With SG4, we obtain for NaCsPH [No. 156] (at 1 gigapascals) (remark: without LO-TO splitting) a maximum zone-center phonon frequency (no LO-TO splitting) of 2174 1/cm.

Calculations on Bi$_2$Ba$_2$O$_2$S$_3$ [No. 12] (under biaxial strain of -0.75% in the (100) plane) with DFT (PBEsol) yield a lowest zone-center optical phonon frequency (negative if imaginary) of 50.21 1/cm, an average electronic part of the relative permittivity of 7.953 and a mean long-wavelength refractive index of 2.820.

With TASK, we obtain for Co3ZnC [Pm-3m] a D(E) averaged from about 0.2 eV below to about 0.2 eV above E$_F$ of 1.057 states/eV per atom, a spin polarization around the Fermi energy of -72.37 % and a maximum site-projected spin moment of 1.269 μ_B.

With RPA@r2SCAN, we obtain for Cu$_3$Ni$_2$Pt [No. 187] a formation enthalpy of 0.00 eV atom⁻¹.